First-principles data

Formula & Space group & Theory & Average volume per atom [Å³/atom] \\
\hline
InNiSn & P4/nmm & MACE-MPA-0 (machine-learned potential) & 20.2 \\